DFT-r2SCAN run on amorphous In-Zn-O with In:Zn = 5:1, In atom (neighbours O at 2.13, 2.15, 2.16, 2.18, 2.25 and 2.26 Å; nearest metal In at 3.20 Å; 2.8 Å from the defect) at interstitial H (charge +1; as a hydroxyl; nearest metals In at 2.6 Å, In at 2.7 Å, In at 2.8 Å, In at 2.9 Å and In at 3.0 Å) (remark: such values missed their lab check, which had only other elements; a learned potential made the glass) finished: nuclear quadrupole interaction constant C_Q(¹¹⁵In) = -71 MHz, quadrupolar asymmetry parameter ηQ = 0.74
DFT-r2SCAN run on amorphous InGaZnO4, In atom (bonded to 5 O; 3.42 Å from the defect) at an O vacancy holding one H (charge -1; as H on metal; the missing O was bonded to 2 Ga and 1 Zn; nearest metals Ga at 1.4 Å, Zn at 1.9 Å, Ga at 2.3 Å, Ga at 3.0 Å and Zn at 3.4 Å) (remark: such values missed their lab check, which had only other elements; a learned potential made the glass; it may ionize in a larger cell; metals trap two of the electrons, and in HSE06 such forms are almost never as stable as charge +1) finished: nuclear quadrupole interaction constant C_Q(¹¹⁵In) = 143 MHz, quadrupolar asymmetry parameter ηQ = 0.44
DFT-r2SCAN run on amorphous In-Ga-Zn-O (In:Ga:Zn = 5:1:6), In atom (bonded to 5 O; 3.31 Å from the defect) at an O vacancy holding two H (charge 0; as two H on metals; the missing O was bonded to 1 In and 2 Zn; nearest metals Zn at 1.9 Å, In at 2.1 Å, Zn at 2.1 Å, Zn at 2.8 Å and Zn at 3.0 Å) (remark: such values missed their lab check, which had only other elements; a learned potential made the glass; includes a lasting rearrangement of the glass) finished: nuclear quadrupole interaction constant C_Q(¹¹⁵In) = 102 MHz, quadrupolar asymmetry parameter ηQ = 0.82
LAK on r2SCAN geometries run on amorphous In-Ga-Zn oxide (In:Ga:Zn = 4:1:1), In atom (bonded to 5 O; 3.46 Å from the defect) at interstitial H (charge -1; as H on metal; nearest metals Zn at 1.6 Å, In at 2.4 Å, Ga at 2.9 Å, In at 3.0 Å and In at 3.0 Å) (remark: such values missed their lab check, which had only other elements; a learned potential made the glass; usually not the lowest form at this charge) finished: nuclear quadrupole interaction constant C_Q(¹¹⁵In) = -211 MHz
LAK on r2SCAN geometries run on amorphous In-Zn-O with In:Zn = 1:1, In atom (bonded to 6 O at 2.13 to 2.32 Å), undefected host, quenched structure no. 7 (remark: such values missed their lab check, which had only other elements; a learned potential made the glass) finished: nuclear quadrupole interaction constant C_Q(¹¹⁵In) = -150 MHz
HSE06 on r2SCAN geometries run on amorphous In-Ga-Zn-O (In:Ga:Zn = 2:3:1), In atom (bonded to 4 O and 1 H; to 6 O without the defect; 2.26 Å from the defect) at an O vacancy holding two H (charge +2; as one H on metal and a hydroxyl; the missing O was bonded to 2 In and 2 Ga; nearest metals Ga at 1.9 Å, Ga at 2.4 Å, In at 2.5 Å, In at 3.0 Å and In at 3.4 Å) (remark: such values missed their lab check, which had only other elements; a learned potential made the glass) finished: nuclear quadrupole interaction constant C_Q(¹¹⁵In) = -140 MHz
LAK on r2SCAN geometries run on amorphous In-Ga-O with In:Ga = 2:1, In atom (with a share of the trapped electrons; neighbours O at 2.10, 2.18 and 2.40 Å; H at 2.11 Å; nearest metal In at 2.82 Å; 1.4 Å from the defect) at an O vacancy with one H 2.6 Å away (charge -1; as H on metal; the missing O was bonded to 2 In and 1 Ga; the metals nearest to the vacant site are In at 1.4 Å, In at 1.9 Å, Ga at 2.2 Å, In at 3.4 Å and In at 3.4 Å) (remark: such values missed their lab check, which had only other elements; a learned potential made the glass; metals trap two of the electrons, and in HSE06 such forms are almost never as stable as charge +1) finished: nuclear quadrupole interaction constant C_Q(¹¹⁵In) = -363 MHz, quadrupolar asymmetry parameter ηQ = 0.50
HSE06 on r2SCAN geometries run on amorphous In-Ga-Zn-O (In:Ga:Zn = 3:2:1), In atom (bonded to 6 O; 3.87 Å from the defect) at an O vacancy with one H 6.8 Å away (charge +1; as H on metal; the missing O was bonded to 2 In, 1 Ga and 1 Zn; the metals nearest to the vacant site are Zn at 1.9 Å, In at 1.9 Å, Ga at 2.3 Å, In at 2.5 Å and In at 3.4 Å) (remark: such values missed their lab check, which had only other elements; a learned potential made the glass; includes a lasting rearrangement of the glass) finished: nuclear quadrupole interaction constant C_Q(¹¹⁵In) = -242 MHz
LAK on r2SCAN geometries run on amorphous In-Zn oxide (In:Zn = 2:1), In atom (bonded to 6 O; 3.67 Å from the defect) at an O vacancy (charge +2; the missing O was bonded to 2 In and 2 Zn; nearest metals Zn at 2.1 Å, In at 2.4 Å, Zn at 2.5 Å, In at 2.7 Å and In at 3.2 Å) (remark: such values missed their lab check, which had only other elements; a learned potential made the glass) finished: nuclear quadrupole interaction constant C_Q(¹¹⁵In) = 108 MHz
DFT-r2SCAN run on amorphous In-Ga oxide (In:Ga = 3:1), In atom (bonded to 6 O; 3.52 Å from the defect) at an O vacancy holding one H (charge +1; as H on metal; the missing O was bonded to 4 In; nearest metals In at 2.2 Å, In at 2.4 Å, In at 2.6 Å, In at 2.7 Å and Ga at 2.9 Å) (remark: such values missed their lab check, which had only other elements; a learned potential made the glass) finished: nuclear quadrupole interaction constant C_Q(¹¹⁵In) = 171 MHz, quadrupolar asymmetry parameter ηQ = 0.48
HSE06 on r2SCAN geometries run on amorphous In-Ga-Zn-O (In:Ga:Zn = 10:1:1), In atom (bonded to 6 O; to 5 O without the defect; 3.37 Å from the defect) at an O vacancy holding one H (charge +1; as H on metal; the missing O was bonded to 4 In; nearest metals In at 2.0 Å, In at 2.5 Å, In at 2.6 Å, In at 3.4 Å and In at 4.2 Å) (remark: such values missed their lab check, which had only other elements; a learned potential made the glass) finished: nuclear quadrupole interaction constant C_Q(¹¹⁵In) = -250 MHz